Calculated properties

We ran HISS on As on Ga's site with added H near the interface of Al2O3 on As-terminated In0.5Ga0.5As(001) (2.3 Å inside the In0.5Ga0.5As from interface 1, where its top As-terminated (001) surface meets Al2O3) (remark: one site in one model; not checked against measurements) and found that its binding energy (positive if bound) relative to a free H atom (charge +1 before and after) is 2.57 eV, its binding energy (positive if bound) relative to a free H atom (charge 0 before and after) is 1.81 eV, its binding energy (positive if bound) relative to a free H atom (charge -1 before and after) is 2.65 eV, its binding energy (positive if bound) relative to a free H atom (Fermi level at the VBM of In0.5Ga0.5As) is 2.42 eV, its binding energy (positive if bound) relative to a free H atom (Fermi level at mid-gap of In0.5Ga0.5As) is 2.57 eV and its binding energy (positive if bound) relative to a free H atom (Fermi level at the CBM of In0.5Ga0.5As) is 2.16 eV.
When the V_Ga-H complex near the interface of coherently strained Al0.25Ga0.75N on GaN(0001) (4.2 Å into the Al0.25Ga0.75N from interface 1, the Ga face, (0001), of GaN against Al0.25Ga0.75N) is calculated with HISS (remark: one site in one model; not checked against measurements), the binding energy (positive if bound) relative to a free H atom (charge 0 before and after) is 5.03 eV, the binding energy (positive if bound) relative to a free H atom (charge -1 before and after) is 5.01 eV, the binding energy (positive if bound) relative to a free H atom (charge -2 before and after) is 5.05 eV, the binding energy (positive if bound) relative to a free H atom (Fermi level at mid-gap of GaN) is 5.01 eV and the binding energy (positive if bound) relative to a free H atom (Fermi level at the CBM of GaN) is 3.67 eV.
When the C_Si–H complex near the interface between SiO2 and the polar faces of 4H-SiC (6.4 Å deep in 4H-SiC, interface 2, C-face (000-1) 4H-SiC/SiO2) is calculated with HSE (remark: one site in one model; not checked against measurements), the binding energy (positive if bound) relative to a free H atom (Fermi level at the CBM of 4H-SiC) is 2.06 eV.
We ran r²SCAN on the Si dangling bond backed by N_2O, with added H, in the interface region of Si2N2O on a Si(001) substrate (in the amorphous Si2N2O, 3.4 Å away from interface 2) (remark: one site in one model; a lower structure may be missing; a form with H as a separate proton is probably lower; not checked against measurements) and found that its binding energy (positive if bound) relative to a free H atom (charge 0 before and after) is 3.69 eV and its binding energy (positive if bound) relative to a free H atom (Fermi level at the VBM of Si) is 2.34 eV.
We ran HISS on Si on Ga's site with added H near the interface of Al2O3 on GaN(0001) (interface 1 (Al2O3 on Ga-polar GaN(0001)), 6.1 Å into the GaN) (remark: one site in one model; not checked against measurements) and found that its binding energy (positive if bound) relative to a free H atom (Fermi level at the CBM of GaN) is 1.45 eV.
We ran r²SCAN on Zn-site W with added H close to the a-HfO2/a-InGaZn4O7 interface (in the amorphous HfO2, 0.3 Å away from interface 1) (remark: one site in one model; includes a wider rearrangement of the stack; not checked against measurements) and found that its binding energy (positive if bound) relative to a free H atom (charge +3 before and after) is 2.08 eV and its binding energy (positive if bound) relative to a free H atom (charge +2 before and after) is 2.12 eV.
When an O dangling bond (backed by three Hf) with added H near the interface of amorphous HfO2 on monolayer MoS2 (in the amorphous HfO2, 1.5 Å away from interface 2) is calculated with HISS (remark: one site in one model; the defect moves or rebonds away from this site; a lower structure may be missing; not checked against measurements), the binding energy (positive if bound) relative to a free H atom (Fermi level at the VBM of monolayer MoS2) is 4.18 eV.
We ran HSE on O-site N with added H close to the a-Al2O3/a-In3GaZn2O8 interface (in the amorphous In3GaZn2O8, 2.4 Å away from interface 1) (remark: one site in one model; includes a wider rearrangement of the stack; the passivant doesn't stay bonded at the defect; its depth differs with its charge; not checked against measurements) and found that its binding energy (positive if bound) relative to a free H atom (charge +4 before and after) is 2.87 eV.
When an O dangling bond (backed by one Si) with added H near the interface of amorphous SiO2 on monolayer MoS2 (in the amorphous SiO2, 0.7 Å away from interface 2) is calculated with HSE06+D3(BJ) (remark: one site in one model; includes a wider rearrangement of the stack; a lower structure may be missing; this method missed its lab check), the binding energy (positive if bound) relative to a free H atom (Fermi level at mid-gap of monolayer MoS2) is 4.78 eV and the binding energy (positive if bound) relative to a free H atom (Fermi level at the CBM of monolayer MoS2) is 3.72 eV.
We ran HSE on V_O + H near the interface of a-SiO2 on a-InGaZnO4 (in the amorphous SiO2, 1.5 Å away from interface 2) (remark: one site in one model; includes a wider rearrangement of the stack; an unsure charge correction; the passivant doesn't stay bonded at the defect; not checked against measurements) and found that its binding energy (positive if bound) relative to a free H atom (Fermi level at the VBM of amorphous InGaZnO4) is 5.65 eV, its binding energy (positive if bound) relative to a free H atom (Fermi level at mid-gap of amorphous InGaZnO4) is 4.34 eV and its binding energy (positive if bound) relative to a free H atom (Fermi level at the CBM of amorphous InGaZnO4) is 3.03 eV.
We ran r²SCAN+rVV10 on the oxygen dangling bond (two aluminum neighbors) with added hydrogen close to the interface of amorphous Al2O3 on single-layer WSe2 (in the amorphous Al2O3, 1.5 Å away from interface 1) (remark: one site in one model; includes a wider rearrangement of the stack; a lower structure may be missing; not checked against measurements) and found that its binding energy (positive if bound) relative to a free H atom (charge 0 before and after) is 5.20 eV.
We ran HISS on Al on Ga's site with added H near the interface of amorphous SiO2 on β-Ga2O3(-201) (β-Ga2O3, d = 2.5 Å from interface 1) (remark: one site in one model; not checked against measurements) and found that its binding energy (positive if bound) relative to a free H atom (charge +1 before and after) is 4.93 eV, its binding energy (positive if bound) relative to a free H atom (Fermi level at mid-gap of β-Ga2O3) is 3.60 eV and its binding energy (positive if bound) relative to a free H atom (Fermi level at the CBM of β-Ga2O3) is 0.92 eV.
When an O vacancy with added H near the interface of monoclinic HfO2(001) on amorphous SiO2 (0.2 Å into the monoclinic HfO2 from interface 1) is calculated with HSE (remark: one site in one model; the defect moves or rebonds away from this site; includes a wider rearrangement of the stack; its depth differs with its charge; not checked against measurements), the binding energy (positive if bound) relative to a free H atom (charge +1 before and after) is 4.41 eV and the binding energy (positive if bound) relative to a free H atom (charge 0 before and after) is 1.87 eV.
We ran HSE on a complex of hydrogen with silicon-site nitrogen close to where Si4O5N2 meets (001)-oriented Si (d_int = 2.1 Å (in Si, from interface #1)) (remark: one site in one model; includes a wider rearrangement of the stack; the passivant doesn't stay bonded at the defect; not checked against measurements) and found that its binding energy (positive if bound) relative to a free H atom (charge +1 before and after) is 1.66 eV, its binding energy (positive if bound) relative to a free H atom (charge 0 before and after) is 3.48 eV, its binding energy (positive if bound) relative to a free H atom (Fermi level at the VBM of Si) is 2.50 eV, its binding energy (positive if bound) relative to a free H atom (Fermi level at mid-gap of Si) is 3.06 eV and its binding energy (positive if bound) relative to a free H atom (Fermi level at the CBM of Si) is 3.48 eV.
When a near-interface V_O–H complex for a-Al2O3 on SnO(001) (in the amorphous Al2O3, 1.1 Å away from interface 1) is calculated with HSE06+D3(BJ) (remark: one site in one model; a nearby site is lower; a lower state of another sort isn't counted; not checked against measurements), the binding energy (positive if bound) relative to a free H atom (charge +1 before and after) is 4.02 eV, the binding energy (positive if bound) relative to a free H atom (Fermi level at the VBM of SnO) is 3.31 eV, the binding energy (positive if bound) relative to a free H atom (Fermi level at mid-gap of SnO) is 3.19 eV and the binding energy (positive if bound) relative to a free H atom (Fermi level at the CBM of SnO) is 3.07 eV.
We ran r²SCAN on (V_O + H) near the interface of polar-oriented GaN with overlying SiO2 (interface 1 between GaN (Ga face, (0001)) and amorphous SiO2, 5.8 Å into the SiO2) (remark: one site in one model; includes a wider rearrangement of the stack; not checked against measurements) and found that its binding energy (positive if bound) relative to a free H atom (charge +1 before and after) is 4.17 eV.
When Si on Ga's site with added H near the interface of Si3N4 on the polar faces of GaN (interface 1 (Si3N4 on Ga-polar GaN(0001)), 3.3 Å into the GaN) is calculated with r²SCAN (remark: one site in one model; not checked against measurements), the binding energy (positive if bound) relative to a free H atom (charge 0 before and after) is 1.47 eV and the binding energy (positive if bound) relative to a free H atom (Fermi level at the CBM of GaN) is 1.07 eV.
We ran HISS on V_O + H near the interface of a-Hf0.5Zr0.5O2 on a-SiO2 (in the amorphous Hf0.5Zr0.5O2, 1.2 Å away from interface 1) (remark: one site in one model; a nearby site is lower; a lower state of another sort isn't counted; a lower structure may be missing; the passivant doesn't stay bonded at the defect; not checked against measurements) and found that its binding energy (positive if bound) relative to a free H atom (charge +2 before and after) is 1.24 eV.
We ran r²SCAN on a Si dangling bond (backed by two Si and one Ge, a model of the Pb1 centre) with added H near the interface of SiO2 on strained Si0.5Ge0.5(001), lattice-matched in-plane to Si (located in Si0.5Ge0.5, interface 1 at a distance of 1.0 Å) (remark: one site in one model; a lower structure may be missing; the same calculation in HSE06 missed its lab check) and found that its binding energy (positive if bound) relative to a free H atom (charge 0 before and after) is 3.33 eV, its binding energy (positive if bound) relative to a free H atom (Fermi level at the VBM of Si0.5Ge0.5) is 3.33 eV, its binding energy (positive if bound) relative to a free H atom (Fermi level at mid-gap of Si0.5Ge0.5) is 3.33 eV and its binding energy (positive if bound) relative to a free H atom (Fermi level at the CBM of Si0.5Ge0.5) is 3.22 eV.